DFT results

| compound | space group | theory | result |
|---|---|---|---|
| Ca4In3 | R-3m | r²SCAN | ε″ (interband, 0.5 eV) 62; ε″ (interband, 0.75 eV) 36; ε″ (interband, 1 eV) 36; ε″ (interband, 1.25 eV) 33; ε″ (interband, 1.5 eV) 23; ε″ (interband, 2 eV) 15 |
| BaPdSi | P21/c | r²SCAN | ε″ (interband, 0.5 eV) 36; ε″ (interband, 0.75 eV) 31; ε″ (interband, 1 eV) 25; ε″ (interband, 1.25 eV) 21; ε″ (interband, 1.5 eV) 20; ε″ (interband, 2 eV) 11 |
| BaCa2Ag2 | P21/m | r²SCAN | ε″ (interband, 0.5 eV) 53; ε″ (interband, 0.75 eV) 41; ε″ (interband, 1 eV) 31; ε″ (interband, 1.25 eV) 23; ε″ (interband, 1.5 eV) 16; ε″ (interband, 2 eV) 7.7 |
| trigonal La4S2Br3 | P-3m1 | r2SCAN+rVV10 | ε″ (interband, 0.5 eV) 32; ε″ (interband, 0.75 eV) 18; ε″ (interband, 1 eV) 12; ε″ (interband, 1.25 eV) 9.0; ε″ (interband, 1.5 eV) 17; ε″ (interband, 2 eV) 2.7 |
| rhombohedral Cu4GaTe5 | R3m | r2SCAN+rVV10 | ε″ (interband, 0.5 eV) 48; ε″ (interband, 0.75 eV) 24; ε″ (interband, 1 eV) 13; ε″ (interband, 1.25 eV) 6.2; ε″ (interband, 1.5 eV) 3.9; ε″ (interband, 2 eV) 3.1 |
| La2Rh2Ir3B4 | Fmmm | r²SCAN | ε″ (interband, 3 eV) 14; ε″ (interband, 5 eV) 10 |
| NaCl-type thulium arsenide | - | r²SCAN | ε″ (interband, 0.5 eV) 2.1; ε″ (interband, 0.75 eV) 0.28; ε″ (interband, 1 eV) 2.9; ε″ (interband, 1.25 eV) 9.4; ε″ (interband, 1.5 eV) 12; ε″ (interband, 2 eV) 11 |
| orthorhombic Mg2Cu2Al | Immm | r²SCAN | ε″ (interband, 3 eV) 9.8; ε″ (interband, 5 eV) 3.5 |